When Cs4TeS5 (Pmc21) is calculated with r²SCAN+rVV10, the density is 3.96 g/cm³, the energy above competing phases is 25 meV/atom and the cohesive energy is 3.11 eV/atom.
When Lu3N2 (R-3m) is calculated with DFT (r2SCAN), the density is 11.11 g/cm³, the energy above competing phases is 68 meV/atom, the cohesive energy is 6.10 eV/atom and the states at Fermi level is 0.32 per eV per atom.
When MoS₂ (No. 194) is calculated with DFT (LDA), the density is 5.21 g/cm³. Experimentally, it has a density of 5.05 g/cm³ (molybdenite).
When LuSeCl (Pbcn) is calculated with r²SCAN+D4, the density is 5.12 g/cm³.
When VO₂F (No. 9) (non-spin-polarized) is calculated with r²SCAN+rVV10, the density is 3.62 g/cm³ and the cohesive energy is 5.55 eV/atom.
We ran r²SCAN+rVV10 on NaAu₅Cd₄ (No. 123) and found that its density is 12.84 g/cm³, its energy above competing phases is 49 meV/atom, its cohesive energy is 2.75 eV/atom and its states at Fermi level is 0.26 per eV per atom.
We ran DFT (r2SCAN) on Nd3Te4 (I-43d) and found that its density is 7.16 g/cm³, its energy above competing phases is 57 meV/atom and its states at Fermi level is 0.70 per eV per atom. Experimentally, it has a density of 7.41 g/cm³ (cubic, theoretical density).
When IrCd₅ (No. 189) is calculated with DFT (r2SCAN), the density is 11.00 g/cm³, the cohesive energy is 2.03 eV/atom and the states at Fermi level is 0.404 per eV per atom.
When NaBe₄P₃ (No. 38) is calculated with r²SCAN+rVV10, the density is 2.12 g/cm³ and the cohesive energy is 3.83 eV/atom.
We ran DFT (r2SCAN) on Sn₃Sb₂Te₃ (No. 38) and found that its density is 6.35 g/cm³ and its cohesive energy is 2.87 eV/atom.
We ran DFT (r2SCAN) on SeO2 (P42/mbc) and found that its density is 4.05 g/cm³, its energy above competing phases is -206 meV/atom and its cohesive energy is 3.44 eV/atom. Experimentally, it has a density of 4.161 g/cm³ (selenolite, tetragonal, 299 K, X-ray diffraction).
We ran DFT (r2SCAN) on Tc₂OsC (No. 194) and found that its density is 13.84 g/cm³, its energy above competing phases is 101 meV/atom, its cohesive energy is 7.04 eV/atom and its states at Fermi level is 0.48 per eV per atom.